With harmonic transition-state theory on r2SCAN+rVV10//rev-vdW-DF2, we obtain for the formation of adsorbed cyclopentadiene and H* from cyclo[CH₂CH₂CHCHCH]* on Rh(211) (remark: the same calculation in rev-vdW-DF2 missed its lab check on barriers; the slab's lower magnetic state isn't used) a log10 k_fwd (s⁻¹) at 200 °C of 11.4, a log10 k_fwd (s⁻¹) at 300 °C of 11.5, a log10 k_fwd (s⁻¹) at 400 °C of 11.6 and a log10 of the site-normalized backward rate constant in s⁻¹ at unit coverages, 300 °C of 6.6.
With harmonic transition-state theory on optB88-vdW//rev-vdW-DF2, we obtain for the H-transfer step from adsorbed MoHOCl₂ to the Mo(110) surface, MoHOCl₂* → MoOCl₂* + H* (remark: the same calculation in rev-vdW-DF2 missed its lab check on barriers; a pose with a barely broken bond is lower; only an estimate, as no saddle converged) a log10 k_fwd (s⁻¹) at 200 °C of 12.6, a log10 k_fwd (s⁻¹) at 300 °C of 12.8 and a log10 k_fwd (s⁻¹) at 400 °C of 12.9.
With harmonic transition-state theory on r2SCAN+rVV10//rev-vdW-DF2, we obtain for cyclo[CH(SiCl₃)CHCHCHCH]* → Cp(ads) + SiCl₃* on the Ni/Si-terminated (111) surface of NiSi (remark: the same calculation in rev-vdW-DF2 missed its lab check on barriers) a log10 k_fwd (s⁻¹) at 200 °C of -2.2, a log10 k_fwd (s⁻¹) at 300 °C of 0.6, a log10 k_fwd (s⁻¹) at 400 °C of 2.6, a log10 of the site-normalized backward rate constant in s⁻¹ at unit coverages, 300 °C of -6.8 and a log₁₀ of the surface reaction probability per collision from the gas phase at 300 °C of -0.1.
Calculations on the reaction CH2NCH* → CH2NC* + H* on Mo/N-terminated β-Mo2N(001) with harmonic transition-state theory on rev-vdW-DF2 (remark: this method missed its lab check on barriers; the program warned about an electronic state) yield a log10 k_fwd (s⁻¹) at 200 °C of 8.1, a log10 k_fwd (s⁻¹) at 300 °C of 9.0, a log10 k_fwd (s⁻¹) at 400 °C of 9.6 and a log10 of the site-normalized backward rate constant in s⁻¹ at unit coverages, 300 °C of 8.6.
With harmonic transition-state theory on rev-vdW-DF2, we obtain for the H-transfer step from adsorbed CCCHCHCHCHCHO to the Cu(111) surface, CCCHCHCHCHCHO* → CCCHCHCHCHCO* + H* (remark: this method missed its lab check on barriers) a log10 k_fwd (s⁻¹) at 200 °C of 1.4, a log10 k_fwd (s⁻¹) at 300 °C of 3.7, a log10 k_fwd (s⁻¹) at 400 °C of 5.2 and a log10 of the site-normalized backward rate constant in s⁻¹ at unit coverages, 300 °C of 7.2.
With harmonic transition-state theory on rev-vdW-DF2, we obtain for the reaction NH3* → NH2* + H* on Ru(0001) precovered with 1.3 dmbd per nm² (1.59 nm² cell, dmbd: 2,3-dimethylbutadiene) (remark: this method missed its lab check on clean surfaces' barriers) a log10 k_fwd (s⁻¹) at 200 °C of 2.6, a log10 k_fwd (s⁻¹) at 300 °C of 4.4, a log10 k_fwd (s⁻¹) at 400 °C of 5.7 and a log10 of the site-normalized backward rate constant in s⁻¹ at unit coverages, 300 °C of 2.3.
Calculations on PH₃* → PH₂* + H* on Co/Si-terminated CoSi(100) with harmonic transition-state theory on optB88-vdW//rev-vdW-DF2 (remark: the same calculation in rev-vdW-DF2 missed its lab check on barriers; the saddle is mainly another motion than the bond's breaking) yield a log10 k_fwd (s⁻¹) at 200 °C of 3.8, a log10 k_fwd (s⁻¹) at 300 °C of 5.4, a log10 k_fwd (s⁻¹) at 400 °C of 6.4, a log10 of the site-normalized backward rate constant in s⁻¹ at unit coverages, 300 °C of 7.5 and a log₁₀ of the surface reaction probability per collision from the gas phase at 300 °C of 0.0.
Calculations on the reaction CCHCHCHCHC* → CCHCHCHCC* + H* on Ir(111) precovered with 5.8 O per nm² (1.03 nm² cell) with harmonic transition-state theory on RPBE//rev-vdW-DF2 (remark: the barrier may be too high, as the path starts above the reactants' lowest state) yield a log10 k_fwd (s⁻¹) at 200 °C of -6.7, a log10 k_fwd (s⁻¹) at 300 °C of -3.3, a log10 k_fwd (s⁻¹) at 400 °C of -0.9 and a log10 of the site-normalized backward rate constant in s⁻¹ at unit coverages, 300 °C of 1.4.
Calculations on the reaction AlH(CH3)2Cl* → AlH(CH3)Cl* + CH3* on Al/Ni-terminated NiAl(110) with harmonic transition-state theory on optB88-vdW//rev-vdW-DF2 (remark: the same calculation in rev-vdW-DF2 missed its lab check on barriers; an earlier saddle may be higher) yield a log10 k_fwd (s⁻¹) at 200 °C of 6.0, a log10 k_fwd (s⁻¹) at 300 °C of 7.0, a log10 k_fwd (s⁻¹) at 400 °C of 7.7 and a log10 of the site-normalized backward rate constant in s⁻¹ at unit coverages, 300 °C of 5.2.
Calculations on the fragmentation of adsorbed Co(CH₂CHCH₂)(CO)₃ into Co(CO)₃ and CH₂CHCH₂ adspecies on Si-terminated CoSi₂(111) with harmonic transition-state theory on r2SCAN+rVV10//rev-vdW-DF2 (remark: the same calculation in rev-vdW-DF2 missed its lab check on barriers; an adsorbed state has a lower form, perhaps behind a barrier; DFT didn't follow the whole path) yield a log10 k_fwd (s⁻¹) at 200 °C of 3.3, a log10 k_fwd (s⁻¹) at 300 °C of 4.9 and a log10 k_fwd (s⁻¹) at 400 °C of 6.1.
With harmonic transition-state theory on RPBE//rev-vdW-DF2, we obtain for the reaction AlH(MeCp)* → AlH* + (MeCp)* on Al/Sc-terminated Al3Sc(111) a log10 k_fwd (s⁻¹) at 200 °C of 5.4, a log10 k_fwd (s⁻¹) at 300 °C of 6.8, a log10 k_fwd (s⁻¹) at 400 °C of 7.7 and a log10 of the site-normalized backward rate constant in s⁻¹ at unit coverages, 300 °C of 7.0.
With harmonic transition-state theory on RPBE//rev-vdW-DF2, we obtain for the reaction PF* → F* + P* on Al/Ir-terminated IrAl(110) (remark: an adsorbate has partly split; the saddle has no imaginary mode on a rigid slab; the saddle is mainly another motion than the bond's breaking) a log10 k_fwd (s⁻¹) at 200 °C of 9.8, a log10 k_fwd (s⁻¹) at 300 °C of 10.4 and a log10 k_fwd (s⁻¹) at 400 °C of 10.7.
Calculations on the reaction cyclo[CH2CH2CH2CH2CHCH]* → cyclo[CH2CH2CH2CHCHCH]* + H* on Si-terminated C49-TiSi2(021) (axes a < c < b) with harmonic transition-state theory on r2SCAN+rVV10//rev-vdW-DF2 (remark: the same calculation in rev-vdW-DF2 missed its lab check on barriers) yield a log10 k_fwd (s⁻¹) at 200 °C of 2.8, a log10 k_fwd (s⁻¹) at 300 °C of 4.7, a log10 k_fwd (s⁻¹) at 400 °C of 6.1 and a log₁₀ of the surface reaction probability per collision from the gas phase at 300 °C of -1.6.
Calculations on the reaction SiHBr* → SiH* + Br* on Si-terminated Mo3Si(110) with harmonic transition-state theory on r2SCAN+rVV10//rev-vdW-DF2 (remark: the same calculation in rev-vdW-DF2 missed its lab check on barriers) yield a log10 k_fwd (s⁻¹) at 200 °C of 9.3, a log10 k_fwd (s⁻¹) at 300 °C of 10.0, a log10 k_fwd (s⁻¹) at 400 °C of 10.5 and a log10 of the site-normalized backward rate constant in s⁻¹ at unit coverages, 300 °C of 9.1.
Calculations on the H-transfer step from adsorbed CHCHCHC to the Ni(111) surface, CHCHCHC* → CCHCHC* + H* with harmonic transition-state theory on optB88-vdW//rev-vdW-DF2 (remark: the same calculation in rev-vdW-DF2 missed its lab check on barriers) yield a log10 k_fwd (s⁻¹) at 200 °C of 8.3, a log10 k_fwd (s⁻¹) at 300 °C of 9.2, a log10 k_fwd (s⁻¹) at 400 °C of 9.9 and a log10 of the site-normalized backward rate constant in s⁻¹ at unit coverages, 300 °C of 8.1.
With harmonic transition-state theory on rev-vdW-DF2, we obtain for the reaction Ti(CH3CH(CH3)O)4(NH)* → Ti(CH3CH(CH3)O)4* + NH* on N/Ti-terminated TiN(100) (remark: this method missed its lab check on barriers; the barrier may be too low, as DFT didn't follow the whole path) a log10 k_fwd (s⁻¹) at 200 °C of -5.4, a log10 k_fwd (s⁻¹) at 300 °C of -2.3, a log10 k_fwd (s⁻¹) at 400 °C of -0.1 and a log10 of the site-normalized backward rate constant in s⁻¹ at unit coverages, 300 °C of 3.5.